At the PET-OMat-S (machine-learned potential) level, LaCe2In2 (space group Imm2, orthorhombic) (+0.8% uniaxial strain parallel to [100]) shows a volume of 30.5 Å³/atom.

According to hybrid DFT (HSE06), Sr2La2ZnW2O12 (space group R-3, rhombohedral) has a volume of 13.0 Å³/atom.

According to hybrid DFT (HSE06), Na2YScTe4 (space group P2/m, monoclinic) has a volume of 30.3 Å³/atom.

At the PET-MAD-S 1.6 (machine-learned potential) level, CaYAu2Ga4 (space group Amm2, orthorhombic) shows a volume of 19.3 Å³/atom.